Calculated properties

Task: estimate the PW6B95-D3(BJ)//ωB97X-D3(BJ) result for the gas-phase protolysis B(CH3)3 + N2H4 → B(CH3)2(NHNH2) + CH4.
Answer: reaction enthalpy at 298 K -141.3 kJ/mol

Task: estimate the r2SCAN-D4//ωB97X-D3(BJ) result for the gas-phase abstraction Ti(N(CH3)2)2Cl2 + H → Ti(N(CH3)2)2Cl + HCl (remark: the same calculation in ωB97M-V missed its lab check on transition metals' reaction enthalpies).
Answer: reaction enthalpy at 298 K 31.2 kJ/mol

Task: estimate the PBE0-D3(BJ)//ωB97X-D3(BJ) result for the gas-phase silylation Sc(Me-amd)Cp2 + SiH4 → Sc(Me-amd)(SiH3)Cp + CpH (Me-amd: N,N'-dimethylacetamidinate) (remark: not checked against measurements).
Answer: reaction enthalpy at 298 K 172.6 kJ/mol

Q: What does PBE0-D3(BJ)//ωB97X-D3(BJ) give for the protonolysis reaction Zn(C2H5)2(g) + H2O2(g) → Zn(C2H5)(OOH)(g) + C2H6(g)?
A: The reaction enthalpy at 298 K is -75.2 kJ/mol.